Formula & Symmetry & System & Theory & Remark & Density of states within about 0.4 eV of the Fermi level [states/eV per atom] \\
\hline
cubic Mg$_7$Au & Fm$\bar{3}$m & Pb$_{Mg}$ (next to 12 Mg), 1 in 56 & BEEF-vdW & doubtful & 0.466 \\
monoclinic TaNbMo$_2$C$_4$ & Cm & - & HISS & - & 0.431 \\
tetragonal NbMo$_5$Pt$_2$ & P$\bar{4}$m2 & neutral v$_{Pt}$, 32-atom cell & r²SCAN+SOC & - & 0.974 \\
orthorhombic SrRh$_2$SiGe & Cmme & Al$_{Si}$, 1 in 6 & GGA-PBEsol & - & 0.472 \\
tetragonal Ba$_2$Zn$_4$In$_3$Sn & P$\bar{4}$m2 & Au$_{Zn}$ (site 2 of 3), 1 in 16 & HSE12 & - & 0.332 \\
monoclinic In$_3$Au$_4$Sb$_3$Bi$_2$ & Cm & Pb$_{Bi}$ (next to 4 Au and 6 Sb), 1 in 6 & SOGGA11 & - & 0.363 \\
cubic Zn$_4$Se$_5$O$_3$ & P$\bar{4}$3m & - & GGA-PBEsol & - & 0.953 \\
tetragonal Zr$_2$InGa$_2$ & P4/mbm & - & r²SCAN+SOC & - & 0.445 \\
cubic Ba$_2$WAlO$_6$ & Fm$\bar{3}$m & Ga$_{Al}$, 1 in 4 & GGA-PBEsol & - & 0.447 \\
trigonal Sc$_2$C (discandium carbide) & P$\bar{3}$m1 & Ag$_{Sc}$, 25% Ag & DFT-LDA & - & 0.760 \\
rhombohedral TlYbS$_2$ & R$\bar{3}$m & - & HSE & - & 0.440 \\
trigonal Hf$_3$Zr$_3$C$_4$N$_2$ & P$\bar{3}$m1 & O$_{N}$, 1 in 6 & vdW-DF3-opt2 & - & 0.200 \\